Calculated properties

CoCp(CO)2 adsorbed on bare TiN(100), coverage 0.86 per nm², intact by r2SCAN+rVV10 (remark: partly dissociated, with a bond stretched by over 18%) → shortest adsorbate–surface C–Ti distance 2.63 Å, largest adsorption-induced change in Co-C bond length 2.366 Å, largest adsorption-induced change in C-H bond length 0.042 Å, largest C-C bond length change, adsorbed minus free molecule -0.035 Å
C2H4 adsorbate on the clean (0001) surface of titanium, coverage 0.84 × 10¹⁴ cm⁻², molecular state by vdW-DF2 (remark: at best metastable, as a reacted form is lower in r2SCAN+rVV10) → shortest adsorbate–surface C–Ti distance 2.25 Å
CH3CHCH on the Si/Ti-terminated (0001) surface of Ti5Si3 by rev-vdW-DF2 (remark: the program warned about an electronic state; some starts fell apart, so it may be short-lived) → shortest C-Ti distance (adsorbate C, surface Ti) 2.07 Å, shortest C-Si distance (adsorbate C, surface Si) 2.35 Å, shortest H-Ti distance (adsorbate H, surface Ti) 1.99 Å, longest intra-adsorbate C-H bond length 1.16 Å, longest intra-adsorbate C-C bond length 1.52 Å